Q: What does r²SCAN give for a Ga atom (bonded to 4 O; 3.30 Å from the defect) at interstitial H (charge -1; as a hydroxyl; nearest metals Ga at 2.3 Å, In at 2.7 Å, In at 2.8 Å, In at 3.1 Å and Ga at 3.2 Å) in amorphous 2:3:1 indium-gallium-zinc oxide (remark: not checked against measurements; a learned potential made the glass; it may ionize in a larger cell; metals trap two of the electrons, and in HSE06 such forms are almost never as stable as charge +1; without the cell's charged background, about 0.2 eV higher per unit of positive charge; with the core hole its sign may differ)?
A: The initial-state Ga 1s binding-energy shift (relative to its element's mean in the defect-free film) is -0.14 eV and the initial-state Ga 1s binding-energy shift (relative to the same atom without the defect) is -0.14 eV.

Task: estimate the r2SCAN ΔSCF on r2SCAN+rVV10 geometries result for an N atom (in H3N2; bonded to 2 H and N, and to Cu of the surface) of the adsorbed product of the step N2H4 → NHNH2* + H* (N2H4 dissociates at a bond to H) on pristine copper (110) substrate (adsorbed at a surface density of 0.93 × 10¹⁴ per cm²) (remark: the product may have lower forms).
Answer: core-level N 1s binding energy (from the Fermi level, calibrated to one measured line) 400.31 eV

Q: What does rev-vdW-DF2 give for SiH3CH3 adsorbed on Ni-terminated δ-Ni2Si(100) (axes b < a < c) precovered with 2.9 PF3 per nm² (1.05 nm² cell) (remark: this method missed its lab check on clean surfaces; it may split as it lands)?
A: The adsorption energy (negative if bound) is -1.64 eV and the change in adsorption energy from the clean surface (positive if weaker) is 0.16 eV.

Task: estimate the HSE06 on r2SCAN geometries result for an O atom (bonded to 3 In and 1 Zn; 3.09 Å from the defect) at an O vacancy (charge 0; the missing O was bonded to 3 In and 1 Zn; nearest metals Zn at 1.7 Å, In at 2.0 Å, In at 2.2 Å, In at 2.8 Å and Zn at 3.0 Å) in amorphous 5:1:3 indium-gallium-zinc oxide (remark: such values missed their lab check; a learned potential made the glass; it may ionize in a larger cell).
Answer: quadrupole coupling C_Q of ¹⁷O 2.39 MHz

Task: estimate the HSE06 result for interstitial O near the interface of SiO2 on GaN(1-100) (5.4 Å into the GaN from interface 1, bonded to 4 Ga at charge +2, bonded to 1 Ga + 1 N at charge 0) (remark: one site in one model; the defect moves or rebonds away from this site).
Answer: net spin moment (charge state +1) 1 μB, length of the O atom's shortest bond, to Ga (charge state +1) 1.974 Å, intrinsic atomic orbital (IAO) charge of the O atom (charge state +1) -0.71 e and largest Hirshfeld spin of one atom, on N (charge state +1) 0.55 μB

Task: estimate the PBEsol result for the band of the Hf-O stretch of OH bonded to Hf and Zn (one mode per cell) at the reacting site after the step O-H* + ZnEt2 → O-ZnEt* + C2H6 on (-111) facet of monoclinic HfO2 hydroxylated to 2.3 terminal and 2.3 bridging OH sites per nm² (computational cell 1.3 nm² in area) (remark: the product may have lower forms).
Answer: mean length of the stretching bonds 2.084 Å

Q: What does rev-vdW-DF2//r2SCAN+rVV10 give for W(NtBu)2(NMe2)2 adsorbed on hydroxylated wurtzite ZnO(0001), with 5.6 bridging OH per nm² (molecular adsorbate, areal density 0.69 nm⁻²) (remark: not checked against measurements; the slab has an unscreened polarization field; a bond of the surface opens)?
A: The adsorption energy (negative if bound) is -2.01 eV.

Q: What does DD-RSH-CAM give for a C-for-Sb substitution in BiSbTe3 [P2/m] (ordered phase of the alloy) (remark: an unsure finite-size correction; spin-orbit coupling matters here, and is left out; a charge may not be stable; this method missed its lab check)?
A: The transition level above valence band (+1/0) is 0.17 eV, the transition level below conduction band (+1/0) is 0.30 eV, the transition level above valence band (0/-1) is 0.31 eV and the transition level below conduction band (0/-1) is 0.16 eV.

Task: estimate the r2SCAN+rVV10 result for the band of the symmetric Ta-N stretch of NH bonded to three Ta (mixed with the skeletal bend at NH bonded to three Ta; 11 modes per cell) on θ-TaN(0001), with a full layer of NH in the places of the next N (0.9 nm² cell) (remark: not checked against measurements; an idealized termination).
Answer: infrared intensity (per cell, field normal to the surface) 0.0 km/mol

Task: estimate the RPBE//r2SCAN+rVV10 result for the reaction B(CH3)3(g) → B(CH3)2* + CH3* (dissociative adsorption) at two neighbouring top atoms (bare C and bare C) on diamond (111) face with all other surface sites capped by H atoms (slab model with a 0.88 nm² lateral cell) (remark: r2SCAN+rVV10 missed its lab check on barriers; a spin crossing wasn't calculated; a structure isn't fully relaxed; its electronic state is in doubt).
Answer: transition-state energy (relative to the separated reactants) 1.24 eV

Task: estimate the DD-r2SCAN result for Ge on La's site next to interstitial O in hexagonal La2O3 [P-3m1] (in its lowest form at each charge) (remark: the pair may not be bound; not checked against measurements).
Answer: transition level above valence band (+2/+1) 1.21 eV, pressure coefficient of the transition level's height above the valence band (+2/+1) -64 meV/GPa and pressure coefficient of the transition level's depth below the conduction band (+2/+1) 67 meV/GPa

Task: estimate the PBEsol result for the non-polar Pbcn phase of Hf0.75Zr0.25O2 with 3.12% of the cations replaced by Si (zero stress, one Hf23Zr8SiO64 special quasirandom structure (SQS)) (remark: not checked against measurements).
Answer: theoretical band gap (counting any defect levels) 4.27 eV

Q: What does r2SCAN on HSE06 geometries give for the complex formed by a F-for-O substitution and an Y-for-Zr substitution in monoclinic ZrO2 (charge -1, spin 1/2, on the O site with 3 Zr at a mean 2.09 Å, about C1 symmetry, nucleus: Zr with 7 O at 2.06 to 2.25 Å, 3.4 Å from the atom with the most spin) (remark: hardly checked against measurements for such a metal; the orbital term is left out, and may be large; the isotropic part lacks core polarization; in a test radical the isotropic part was over 25% off the all-electron value)?
A: The axial ⁹¹Zr hyperfine coupling b (A∥ = a + 2b) is 1.30 MHz.

Q: What does ωB97X-D3(BJ) give for gaseous CoCp(CO)(NCMe)⁺ (doublet, cation of: (acetonitrile)(carbonyl)(cyclopentadienyl)cobalt)?
A: The Hirshfeld spin population on the carbonyl ligand is 0.00 and the Hirshfeld spin population on the acetonitrile ligand is 0.02.

Q: What does r²SCAN give for S substituting for Ir at the Σ5 (310)[001] symmetric tilt grain boundary in CsCl-type IrAl (one solute atom per 0.85 nm²) (remark: not checked against measurements; the solute relaxes over 1 Å off that site)?
A: The segregation energy from a substitutional site in bulk IrAl (negative if bound) (most stable site) is -1.89 eV.

Q: What does RPBE on rescaled r2SCAN geometries give for an excess oxygen atom in a-ZrB2 (no ZPVE, mean of per-cell values) (remark: not checked against measurements; a most stable site has a host atom moved to another place, and a lower one may have been missed; a cell of the glass isn't fully settled; a learned potential made the glass)?
A: The solution energy at the most stable site (per atom, from triplet O2 gas) is -3.38 eV.

Q: What does r²SCAN give for an O atom (bonded to 4 Zn; 2.00 Å from the defect) at interstitial H (charge -1; as a hydroxyl; nearest metals Zn at 2.2 Å, In at 2.5 Å, Zn at 2.5 Å, Zn at 2.6 Å and Zn at 2.7 Å) in amorphous InZnO_x (In/Zn = 1/2) (remark: not checked against measurements; a learned potential made the glass; it may ionize in a larger cell; metals trap two of the electrons, and in HSE06 such forms are almost never as stable as charge +1; includes a lasting rearrangement of the glass; without the cell's charged background, about 0.2 eV higher per unit of positive charge; with the core hole its sign may differ)?
A: The initial-state O 1s binding-energy shift (relative to its element's mean in the defect-free film) is -0.17 eV and the initial-state O 1s binding-energy shift (relative to the same atom without the defect) is 0.01 eV.

Q: What does r2SCAN+rVV10 give for F_Se in free-standing monolayer 2H-WSe2 under 4% biaxial tensile strain (remark: a lower bound, as the guest's own compounds aren't counted; not checked against measurements)?
A: The formation energy when neutral (W-rich, with F from F2 gas) is -1.08 eV and the formation energy when neutral (Se-rich, with F from F2 gas) is -0.34 eV.

Task: estimate the r²SCAN result for a Cl interstitial defect in RuO2 [P4_2/mnm] (Cl kicks out one O and occupies its site, HCl and H2 partial pressures of 1 bar each, neglecting compound formation) (remark: not checked against measurements; run without spin, though r2SCAN would give the crystal moments).
Answer: log10 of the solubility in Cl atoms per host atom (100 °C) -88.3, log10 of the solubility in Cl atoms per host atom (400 °C) -51.2 and log10 of the solubility in Cl atoms per host atom (800 °C) -34.0

Task: estimate the HSE06 result for Nb on a lattice site in diamond-cubic Ge [Fd-3m] (at the measured lattice, charge -1, spin 1, about Td symmetry, nucleus: Ge with 4 Ge at 2.44 to 2.45 Å, 4.04 Å from the atom with the most spin, mean of 12 alike).
Answer: net spin on the atom (in its Voronoi cell) 0.012 electrons, net s spin on the atom (in its PAW sphere) 0.004 electrons and net p spin on the atom (in its PAW sphere) 0.005 electrons

Q: What does r2SCAN+rVV10 give for the polar Pca2₁ phase of ZrO2 with 12.5 cat.% Gd and compensating vacancies on 3.12% of O sites (coherent with the (001) plane of the polar phase at +2% biaxial strain, in its own most stable orientation, one SQS supercell (Zr28Gd4O62))?
A: The volume per cation site is 35.56 Å³ and the mean in-plane stress (positive if tensile) is 4.7 GPa.

Task: estimate the RPBE//rev-vdW-DF2 result for the elementary step SiH3CH3* → SiH2CH3* + H* on CoSi(100) (Co/Si termination, CO precoverage 3.4 nm⁻²) (slab area 1.17 × 10⁻¹⁴ cm² per cell) (remark: the clean surface's value is doubtful).
Answer: energy of the transition state less that on the clean surface, both relative to the gas -0.05 eV

Task: estimate the ωB97M-V/SMD//B3LYP-D4 result for the GeH2(GeH3)-GeH3 + H2O2 reaction in water (Ge–Ge bond oxidation, Ge cluster model) (one-step oxidation pathway at c_etchant = 1 M, model with 3 additional explicit H₂O) (remark: this method missed its lab check; ωB97M-V's barriers for Ge and SiGe are far above those from measured etch rates).
Answer: log10 of the Eyring rate per bond in s⁻¹ (25 °C, 1 mol/L of etchant) -18.2 and log10 of the second-order Eyring rate constant per bond in L mol⁻¹ s⁻¹ (25 °C, dilute limit) -18.2

Q: What does harmonic transition-state theory on optB88-vdW//rev-vdW-DF2 give for the reaction Hf(MeCp)2N* + H* → Hf(MeCp)N* + MeCpH* on Hf/N-terminated HfN(100) (MeCpH: 1-methylcyclopentadiene) (remark: the same calculation in rev-vdW-DF2 missed its lab check on barriers; an adsorbate's ring lies on the surface, and has nearly left its metal; the saddle is only one stage's, and another may be higher; the barrier may be far too high, as the path may not begin at the reactant's lowest pose; DFT didn't follow the whole path)?
A: The log10 of the forward rate constant in s⁻¹ (200 °C, per site at unit coverages) is -7.8, the log10 of the forward rate constant in s⁻¹ (300 °C, per site at unit coverages) is -4.2 and the log10 of the forward rate constant in s⁻¹ (400 °C, per site at unit coverages) is -1.7.